Computed values

MACE-MPA-0 (machine-learned potential) run on GeSn2N4 (P21/m), +5.4% shear strain between [100] and [010] finished: energy relative to the unstrained cell = 2.937 meV/atom, shear stress = 1.272 GPa